Computed values

compound & space group & system & functional & remark & result \\
\hline
Y$_2$SiO$_4$(CO$_3$) & P$\bar{1}$ & calculated at 600 K & r2SCAN & - & cubic-to-harmonic force ratio in percent at classical thermal displacements 18; 100 × τ$_{4ph}$⁻¹/τ$_{total}$⁻¹ for heat-carrying modes 14; wave-like tunneling share of κ$_L$ in percent 22 \\
Na$_3$FeS$_3$ & P2$_1$/c & - & r2SCAN & - & root-mean-square displacement of Na along one axis at 298 K 0.157 Å; root-mean-square displacement of Fe along one axis at 298 K 0.113 Å; root-mean-square displacement of S along one axis at 298 K 0.134 Å \\
Na$_4$MgGe$_2$Se$_6$ & C2 & - & r2SCAN & - & average self-force constant of Na 27 N/m; average self-force constant of Mg 51 N/m; average self-force constant of Ge 228 N/m; average self-force constant of Se 95 N/m \\
Li2CaSiO4 & I-42m & - & r2SCAN & - & highest longitudinal-optic (LO) polar mode frequency 1002 cm⁻¹ \\
palladous sulfate & P4$_2$/m & - & r2SCAN & - & root-mean-square displacement of Pd along one axis at 0 K 0.037 Å; root-mean-square displacement of S along one axis at 0 K 0.042 Å; root-mean-square displacement of O along one axis at 0 K 0.059 Å \\
Au3Sb2F18 & P21/c & - & r2SCAN+rVV10 & without LO-TO splitting & highest phonon wavenumber at q = 0 (without LO–TO splitting) 692 cm⁻¹ \\
AgCd$_2$AlO$_4$ & I$\bar{4}$2m & - & r2SCAN & - & dν/dP of the highest-wavenumber mode 8.6 cm-1/GPa; −∂ln ν/∂ln V for the topmost phonon mode 1.31; minimum phonon Gruneisen parameter with a low-frequency cutoff of 50 cm-1 -3.6; B 108 GPa \\
barium dihydride & Pnma & mobile holes (h⁺) & r2SCAN+SOC & - & (S²σ/τ)_max at T = 300 K 9.5 ×10¹⁰ W/(m K² s); (S²σ/τ)_max at T = 600 K 21 ×10¹⁰ W/(m K² s); (S²σ/τ)_max at T = 900 K 30 ×10¹⁰ W/(m K² s) \\
SrNi$_2$F$_6$ & P$\bar{3}$1m & - & r2SCAN+U & - & r.m.s. amplitude of thermal vibration of Sr along the c-axis at T = 298 K 0.080 Å; u$_{rms}$,⊥c(Sr, 298 K) 0.099 Å; r.m.s. amplitude of thermal vibration of Ni along the c-axis at T = 298 K 0.100 Å; u$_{rms}$,⊥c(Ni, 298 K) 0.085 Å; r.m.s. amplitude of thermal vibration of F along the c-axis at T = 298 K 0.130 Å; u$_{rms}$,⊥c(F, 298 K) 0.118 Å \\
Pb2Ti3O8 & C2/m & - & r2SCAN+SOC & - & intrinsic S(900 K) along the σ$_{max}$ axis 1008 uV/K; thermopower S at 900 K (undoped, direction of second-highest electrical conductivity) -93 uV/K; thermopower S at 900 K (undoped, direction of third-highest electrical conductivity) 492 uV/K \\
SrPd$_2$F$_6$ & C2/m & - & r2SCAN+rVV10 & has imaginary modes; without LO-TO splitting & highest phonon wavenumber at q = 0 (without LO–TO splitting) 542 cm⁻¹ \\
Li$_3$AuO$_3$ & P4$_2$/mnm & calculated at 300 K & r2SCAN & - & 50% thermal conductivity accumulation frequency at 100 nm grain size 59 cm⁻¹; 90% thermal conductivity accumulation frequency at 100 nm grain size 325 cm⁻¹ \\